{"formula": "As1 Ga4 N2 Sb1", "sg": "P-4m2, No. 115", "case": "Ga_As (q = 0), 32-atom cell, chemical potentials of the pure elements", "xc": "HSE06", "remark": "doubtful: it includes the strain energy of another functional's geometry", "formation energy [eV]": 1.55}
{"formula": "intermetallic Ca3Mg4La", "sg": "P4/mmm, No. 123", "case": "La_Ca (q = 0) (site 1 of 2), 32-atom cell, chemical potentials of the pure elements", "xc": "SevenNet-l3i5 (machine-learned potential)", "formation energy [eV]": -0.06}
{"formula": "intermetallic La7Ir3", "sg": "P63mc, No. 186", "case": "Ir_i (q = 0), 40-atom supercell, Ir-rich conditions", "xc": "BLYP", "remark": "doubtful: it includes the strain energy of another functional's geometry", "formation energy [eV]": -0.70}
{"formula": "tantalum rhenium silicide (TaReSi)", "sg": "P31m, No. 157", "case": "Re_Si (q = 0) (6-fold site), 27-atom cell, chemical potentials of the pure elements", "xc": "PET-OMat-S (machine-learned potential)", "formation energy [eV]": 2.41}
{"formula": "magnesium platinum silicide (Mg2Pt3Si)", "sg": "R-3m, No. 166", "case": "Pt_Mg (q = 0), 24-atom cell, chemical potentials of the pure elements", "xc": "r2SCAN", "formation energy [eV]": 1.41}
{"formula": "Ag5 Cl5 Hg4 P8", "sg": "C2/m, No. 12", "case": "Cu_i (q = 0), 44-atom cell, chemical potentials of the pure elements", "xc": "HSE06", "remark": "doubtful: it includes the strain energy of another functional's geometry", "formation energy [eV]": 1.14}
{"formula": "HfNbIn", "sg": "I4mm", "case": "neutral Hf-on-In antisite, 27-atom cell, from the pure elements", "xc": "r2SCAN+D3(BJ)", "formation energy [eV]": 0.17}
{"formula": "HfSnS2Te2", "sg": "P3m1", "case": "neutral S vacancy (site 1 of 4), 36-atom cell, from the pure elements", "xc": "optB88-vdW", "remark": "doubtful: it includes the strain energy of another functional's geometry", "formation energy [eV]": 4.05}
{"formula": "Ge4 N8 Si1 Sn1", "sg": "I-4, No. 82", "case": "V_Ge (q = 0), 28-atom cell, chemical potentials of the pure elements", "xc": "r2SCAN+D3(BJ)-ATM", "formation energy [eV]": 7.85}
{"formula": "As1 Ga3 P2", "sg": "C222, No. 21", "case": "Ga_P (q = 0) (site 3 of 3), 24-atom cell, chemical potentials of the pure elements", "xc": "LDA", "remark": "doubtful: it includes the strain energy of another functional's geometry", "formation energy [eV]": 1.95}
{"formula": "P1 Pd1 S1", "sg": "P213, No. 198", "case": "P_i (q = 0), 24-atom cell, chemical potentials of the pure elements", "xc": "PBEsol", "formation energy [eV]": 2.66}
{"formula": "Ga2 Hg1 Se3 Te1", "sg": "P1, No. 1", "case": "V_Te (q = 0), 35-atom cell, chemical potentials of the pure elements", "xc": "r2SCAN", "formation energy [eV]": 1.68}
{"formula": "BaMnZnF6", "sg": "P312", "case": "neutral Xe interstitial, 27-atom cell, from the pure elements", "xc": "PBEsol", "formation energy [eV]": 2.04}
{"formula": "Ca2 Ge1 Si3 Zn4", "sg": "P-4m2, No. 115", "case": "V_Zn (q = 0) (site 1 of 3), 30-atom cell, chemical potentials of the pure elements", "xc": "MS-PBEl", "remark": "doubtful: it includes the strain energy of another functional's geometry", "formation energy [eV]": 1.03}
{"formula": "Y2AuIn8", "sg": "Cmmm", "case": "neutral Au-on-Y antisite, 33-atom cell, from the pure elements", "xc": "SG4", "remark": "doubtful: it includes the strain energy of another functional's geometry", "formation energy [eV]": 2.09}
{"formula": "intermetallic La4Rh", "sg": "I41/amd, No. 141", "case": "La_Rh (q = 0), 30-atom supercell, Rh-rich conditions", "xc": "rev-vdW-DF2", "remark": "doubtful: it includes the strain energy of another functional's geometry", "formation energy [eV]": 3.71}
{"formula": "La3Y5S8", "sg": "R-3m", "case": "neutral Y vacancy (site 2 of 3), 32-atom cell, from the pure elements", "xc": "LDA", "remark": "doubtful: it includes the strain energy of another functional's geometry", "formation energy [eV]": 1.80}
{"formula": "C4 Ge3 Si1", "sg": "P-6m2, No. 187", "case": "V_Ge (q = 0) (site 1 of 2), 32-atom cell, chemical potentials of the pure elements", "xc": "optB88-vdW", "remark": "doubtful: it includes the strain energy of another functional's geometry", "formation energy [eV]": 6.40}
{"formula": "scandium selenide (Sc2Se3)", "sg": "R-3, No. 148", "case": "Sc_i (q = 0), 40-atom supercell, Sc-rich conditions", "xc": "PET-OMat-S (machine-learned potential)", "formation energy [eV]": -1.85}
{"formula": "magnesium yttrium nitride (MgY3N)", "sg": "Pm-3m, No. 221", "case": "V_Mg (q = 0), 40-atom cell, chemical potentials of the pure elements", "xc": "r2SCAN", "formation energy [eV]": 2.43}
{"formula": "magnesium scandium hafnium nitride (MgSc6HfN8)", "sg": "C2/m, No. 12", "case": "V_Sc (q = 0) (site 1 of 3), 48-atom cell, chemical potentials of the pure elements", "xc": "HSE06", "remark": "doubtful: it includes the strain energy of another functional's geometry", "formation energy [eV]": 11.28}
{"formula": "intermetallic Mg2HfGa5", "sg": "P-1, No. 2", "case": "Ga_i (q = 0), 32-atom cell, chemical potentials of the pure elements", "xc": "r2SCAN+SOC", "remark": "doubtful: it includes the strain energy of another functional's geometry", "formation energy [eV]": 1.23}
{"formula": "As1 O2 Rb1", "sg": "Pbcm, No. 57", "case": "V_As (q = 0), 32-atom cell, chemical potentials of the pure elements", "xc": "AM05", "remark": "doubtful: it includes the strain energy of another functional's geometry", "formation energy [eV]": 5.26}
{"formula": "intermetallic LaNi6Cu6", "sg": "C2/m, No. 12", "case": "V_Cu (q = 0) (site 3 of 3), 26-atom cell, chemical potentials of the pure elements", "xc": "BEEF-vdW", "remark": "doubtful: it includes the strain energy of another functional's geometry", "formation energy [eV]": 0.82}